Q: What does PBEsol give for HfCoPt2 (P4/mmm)?
A: The heat of formation is -0.86 eV/atom.

Q: What does HSE06 give for the neutral point defect N_i in SnCu3Pt4 (I4/mmm) (relative to the pure elements, supercell of 32 atoms) (remark: doubtful: it includes the strain energy of another functional's geometry)?
A: The defect formation energy is 3.78 eV.

Task: estimate the PBEsol result for a neutral C interstitial in Y8SbTe4Se3 (R-3m) (32-atom cell, from the pure elements).
Answer: defect formation energy 2.22 eV

Q: What does rVV10 give for the point defect Be_Te in β-gallium(II) telluride (6.25% Be-doped)?
A: The average DOS within approximately ±0.4 eV of the Fermi level is 0.215 states/eV per atom.

Q: What does LDA give for the neutral point defect Rh_i in RhBa2 (P-3m1) (36-atom simulation cell, Rh-rich chemical potentials) (remark: doubtful: it includes the strain energy of another functional's geometry)?
A: The defect formation energy is 0.73 eV.

Q: What does LDA give for the point defect Ge_Bi (site 1 of 2) in InBi2Sb3Te9 (P3m1) (1 out of 6) (remark: doubtful: it includes the strain energy of another functional's geometry)?
A: The ΔE_sub is 0.57 eV.

Task: estimate the r2SCAN result for a two-dimensional crystal of InCl3 (indium trichloride).
Answer: cell parameter a 6.467 Å and out-of-plane distance between the outermost atoms 2.893 Å

Q: What does HSE12 give for the point defect N_O (4-fold site) in Zn2SiO4 (zinc orthosilicate) (P-3m1) (6.25% N-doped)?
A: The calculated largest energy gap near the Fermi level is 3.465 eV, the calculated HOMO-LUMO energy gap ΔEHL is 0.000 eV, the total magnetization of the cell is 1 μB and the maximum spin magnetic moment on a single atom is 0.495 μB.
Measurements on undoped Zn2SiO4 (willemite, R-3) find a band gap of 5.4 eV.

Task: estimate the HSEsol result for the (1 0 0) face of MgTe (magnesium telluride) (P42/mnm) (3.9 Å slab).
Answer: calculated band gap Eg 3.52 eV
As measured, bulk MgTe (phase not stated) has a band gap of 3.5 eV (approximate value).

Task: estimate the LDA result for Sc2BiSbS4 (C2).
Answer: average DOS within approximately ±0.4 eV of the Fermi level 0.169 states/eV per atom

Q: What does HSE06 give for the (1 0 0) face of BiZnTi (I4/mmm) (12.5 Å slab)?
A: The work function Φ is 3.87 eV.

Q: What does r2SCAN+SOC give for Pb substituting for Al (next to 6 Al, 3 Hf and 3 Nb) in Hf3NbAl2C2 (P3m1) (1 in 8)?
A: The average DOS within approximately ±0.4 eV of the Fermi level is 0.297 states/eV per atom.

Task: estimate the PBEsol result for Sr2RuCuO6 (I4/m).
Answer: K0 135 GPa

Q: What does r2SCAN+D3(BJ) give for a two-dimensional crystal of ZrSSe (P2/m) (4-layer)?
A: The cleaving energy is 0.36 J m-2.

Task: estimate the WC result for the (11-20) face of Ca3SeC3 (P-6m2) (10.1 Å slab).
Answer: electron affinity χ 2.63 eV

Q: What does optB88-vdW give for the (1 0 0) face of Ag2Au3Pt2 (C2/m) (9.5 Å slab)?
A: The average DOS within approximately ±0.2 eV of the Fermi level is 0.520 states/eV per atom.